{"formula": "MgSiAs2O8", "sg": "Amm2", "case": "neutral O monovacancy (site 3 of 4), 24-atom cell", "xc": "optB88-vdW", "calculated widest gap in the density of states around E_F [eV]": 2.380, "calculated ε(lowest unoccupied) − ε(highest occupied) [eV]": 2.380}
{"formula": "Si2N2O", "sg": "Cmc21", "case": "neutral O vacancy, 40-atom cell, from the pure elements", "xc": "MACE-MPA-0 (machine-learned potential)", "defect formation enthalpy ΔH_f [eV]": 6.13}
{"formula": "(001)-oriented barite-type KO4Cl surface", "case": "3.7 Å film", "expt.": "bulk KO4Cl (Pnma): band gap 6.0 eV (approximate value)", "xc": "PBE", "calculated min. direct gap [eV]": 5.403}
{"formula": "Fe2AsCl", "case": "sheet", "xc": "HSE06", "remark": "doubtful: this k-mesh is coarse for a metal", "work function φ [eV]": 5.20}
{"formula": "GaAl5N6", "sg": "P31m", "case": "(10-10) surface, 14.1 Å film", "xc": "HSE06@PBE", "IP [eV]": 6.77}
{"formula": "NaYBi", "sg": "I4/mmm", "xc": "MACE-MPA-0 (machine-learned potential)", "Voigt–Reuss–Hill shear modulus [GPa]": 23.31, "isotropic Young's modulus in the Voigt–Reuss–Hill (VRH) scheme [GPa]": 57.36, "elastic stiffness coefficient c11 [GPa]": 67.62, "elastic stiffness coefficient c12 [GPa]": 32.22, "elastic stiffness coefficient c13 [GPa]": 10.53, "elastic stiffness coefficient c33 [GPa]": 77.82}
{"formula": "Cd2Bi2S4IBr", "sg": "Cm", "xc": "MACE-MPA-0 (machine-learned potential)", "average volume per atom [Å³ per atom]": 27.5}
{"formula": "Fe2Ni", "sg": "P-3m1", "case": "Pt substituting for Ni, 1 in 9", "xc": "PBEsol", "ΔE_sub [eV]": -0.29}
{"formula": "InAl3N3As", "sg": "P3m1", "case": "neutral As-on-N antisite defect (next to 1 Al), under +3% of biaxial strain in the (0001) plane (on the ordered crystal's own axes), 32-atom cell, from the pure elements", "xc": "PBE", "remark": "doubtful: it includes the strain energy of another functional's geometry", "defect formation enthalpy ΔH_f [eV]": 3.06}
{"formula": "TiFeCo2", "sg": "Fm-3m", "xc": "r²SCAN", "remark": "doubtful", "density of states N(E) averaged over approximately E_F ± 0.4 eV [states/eV per atom]": 0.516, "spin polarization near E_F [%]": 26.71}
{"formula": "BN (boron nitride)", "case": "2D sheet", "xc": "HSE06", "IP [eV]": 6.63}
{"formula": "NbAu", "sg": "Pm-3m", "xc": "PBE", "mass density [g/cm3]": 13.26, "avg. NN distance r_NN [Å]": 2.868, "avg. distance from Nb to its 8 NNs [Å]": 2.868, "avg. distance from Au to its 8 NNs [Å]": 2.868}